We ran HISS on near-interface oxygen vacancy in a-HfO2/a-In3GaZn2O8 (3.9 Å from interface 2 in a-In3GaZn2O8, coordinated by 4 In) (remark: one site in one model; one charge is only metastable; the glass itself may hold the carrier; the defect moves or rebonds away from this site; not converged with the cell's size; a lower structure may be missing; the same calculation in HSE06 missed its lab check) and found that its ε(+2/0) − E_VBM, a-In3GaZn2O8 is 3.60 eV.
When near-interface oxygen vacancy in a-Al2O3/a-In3GaZn2O8 (5.2 Å from interface 1 in a-Al2O3, coordinated by 4 Al) is calculated with DFT-r2SCAN (remark: one site in one model; one charge is only metastable; the same calculation in HSE06 missed its lab check), the ε(+1/0) − E_VBM, a-In3GaZn2O8 is 2.35 eV.